formula & symmetry & system & functional & change in volume [%] \\
\hline
rhombohedral Mg$_2$Sc$_3$MnS$_8$ & R$\bar{3}$m & pressurized to 3 GPa & PBEsol & -3.638 \\
hexagonal FeCoPt & P6$_3$/mmc & pressurized to 6 GPa & PBEsol & -2.335 \\
rhombohedral Ti$_2$Ag$_5$ & R$\bar{3}$m & pressurized to 3 GPa & r2SCAN & -2.623 \\
tetragonal Sn$_{13}$C & I$\bar{4}$m2 & pressurized to 2 GPa & r2SCAN & -3.801 \\